Task: estimate the r2SCAN+rVV10//rev-vdW-DF2 result for C2H4(ads) → CH2CH(ads) + H(ads) on Mo(110) at an O precoverage of 8.0 nm⁻² (1.12 nm² cell) (remark: the same calculation in rev-vdW-DF2 missed its lab check on clean surfaces' barriers; the layer rearranges into a higher form than its reference, and a lower one may exist).
Answer: activation energy from the adsorbed reactant 0.78 eV, reverse reaction barrier with respect to separately adsorbed products 0.69 eV and transition-state destabilisation relative to the clean surface, both energies referenced to the gas (positive = less stable) 0.87 eV

Q: What does rev-vdW-DF2 give for the reaction RuO(EtCp)* → RuO* + (EtCp)* on Ru(10-15) (remark: this method missed its lab check; the barrier may be too low, as DFT didn't follow the whole path)?
A: The activation energy from the adsorbed reactant is 0.33 eV.